## PtIn<sub>2</sub> intermetallic [No. 225], Mg<sub>In</sub>, site fraction 1/16
HSE06 results
energy of substitution: -0.3 eV

## BaIrAs2 [Cmcm], (001) surface, 6.8 Å film
HSEsol results
computed energy band gap: 0.0 eV

## kotulskite (PdTe) [No. 194], P<sub>Pd</sub>, site fraction 1/16
SG4 results
remark: doubtful: it includes the strain energy of another functional's geometry
energy of substitution: 1.7 eV

## Nb<sub>2</sub>CuCS<sub>2</sub> [No. 156], Cu<sub>Nb</sub><sup>×</sup> (3-fold site), vs. pure elements, 24 atoms/cell
r2SCAN results
defect formation enthalpy ΔH<sub>f</sub>: 3.5 eV

## Cs<sub>2</sub>AgPbBr<sub>3</sub>Cl<sub>3</sub> [No. 42]
PBEsol results
ΔE<sub>f</sub>: -1.3 eV atom⁻¹

## B20 PtAl [P213], Ta substituting for Pt, 1 in 32
SevenNet-0 (machine-learned potential) results
energy of substitution: 2.1 eV

## Ba<sub>2</sub>NiCu intermetallic [No. 160], V<sub>Ba</sub><sup>×</sup> (site 2 of 2), 28-site supercell
MS-PBEl results
density of states N(E) averaged over approximately E<sub>F</sub> ± 0.4 eV: 0.801 states/eV per atom

## TiHf2TaSe8 [P2/m]
SCAN+rVV10 results
density of states N(E) averaged over approximately E<sub>F</sub> ± 0.4 eV: 0.340 states/eV per atom

## RaSrBr4 [R-3m], neutral Sr vacancy, 24-atom cell
TASK results
net magnetic moment of the simulation cell (spin only): 2 Bohr magnetons
largest local spin magnetic moment μ<sub>spin</sub>: 0.164 Bohr magnetons

## Bi<sub>2</sub>O<sub>2</sub>Se [No. 139], Y<sub>Bi</sub>, site fraction 1/10
r2SCAN results
cell parameter a: 3.886 Å
unit cell dimension c: 12.26 Å
average distance from the dopant site to its 4 nearest neighbors: 2.290 Å
relative change in volume per atom: -0.597 %

## defect chalcopyrite CoGa<sub>2</sub>S<sub>4</sub>, In<sub>Co</sub>, with 12.5% indium
PBEsol results
net magnetic moment of the simulation cell (spin only): 20 Bohr magnetons
largest local spin magnetic moment μ<sub>spin</sub>: 2.061 Bohr magnetons

## Y<sub>3</sub>Al<sub>2</sub> intermetallic [No. 127], Al<sub>Y</sub><sup>×</sup> (4-fold site), 30-atom cell, Al-rich growth conditions
r2SCAN+SOC results
defect formation enthalpy ΔH<sub>f</sub>: -0.8 eV

## magnesium zinc cadmium telluride (Mg<sub>4</sub>Zn<sub>3</sub>CdTe<sub>8</sub>) [No. 5]
SCAN+rVV10 results
remark: doubtful: it includes the strain energy of another functional's geometry
E<sub>mix</sub> (ref. MgZnTe<sub>2</sub> and MgCdTe<sub>2</sub>, both I-42d): 2.914 meV atom⁻¹

## SrCaAu<sub>2</sub>Ga<sub>2</sub> intermetallic [No. 164]
PBEsol results
ΔE<sub>f</sub>: -0.7 eV atom⁻¹

## Nb3Ir [Pm-3n], Si substituting for Ir, 12.5% Si
r2SCAN results
density of states N(E) averaged over approximately E<sub>F</sub> ± 0.4 eV: 0.679 states/eV per atom

## PdCuAl<sub>2</sub> intermetallic [No. 225], (110) face, slab thickness = 12.7 Å
r2SCAN+SOC results
remark: doubtful: it includes the strain energy of another functional's geometry
E<sub>surf</sub>: 1.2 J m-2

## HfTa<sub>2</sub>Nb<sub>2</sub> intermetallic [No. 166], (10-11) face, slab thickness = 11.7 Å
r2SCAN results
mean nearest-neighbor separation: 2.695 Å
height difference between the highest and lowest nuclei in the film: 10.62 Å
minimum nearest-neighbour distance: 2.567 Å

## Fe<sub>2</sub>Pd<sub>6</sub>Au intermetallic [No. 69], H<sub>i</sub><sup>×</sup>, 27-site supercell
MS1 results
density of states N(E) averaged over approximately E<sub>F</sub> ± 0.4 eV: 0.635 states/eV per atom
spin polarisation in the vicinity of the Fermi level: -45.35 %
net magnetic moment of the simulation cell (spin only): 25.63 Bohr magnetons
largest local spin magnetic moment μ<sub>spin</sub>: 3.406 Bohr magnetons

## Ta<sub>2</sub>MoAl<sub>8</sub>Ni intermetallic [No. 156]
PET-OMat-S (machine-learned potential) results
ΔE<sub>f</sub>: -0.2 eV atom⁻¹

## Zr3RhNi2Ga3 [P-62m], (10-10) surface, 17.9 Å film
PBEsol results
E<sub>surf</sub>: 2.3 J m-2

## ScPtAu [I4mm]
r2SCAN results
density of states N(E) averaged over approximately E<sub>F</sub> ± 0.4 eV: 0.433 states/eV per atom

## CaPtAl intermetallic [No. 129], (100) face, slab thickness = 8.4 Å
r2SCAN results
density of states N(E) averaged over approximately E<sub>F</sub> ± 0.2 eV: 0.456 states/eV per atom

## Ca<sub>2</sub>MgPt<sub>4</sub>Sn<sub>3</sub> intermetallic [No. 115], Sn<sub>Ca</sub><sup>×</sup>, 30-site supercell
HSE06 results
density of states N(E) averaged over approximately E<sub>F</sub> ± 0.4 eV: 0.413 states/eV per atom

## SnSi<sub>3</sub>C [No. 12]
optB86b-vdW results
density of states N(E) averaged over approximately E<sub>F</sub> ± 0.4 eV: 0.304 states/eV per atom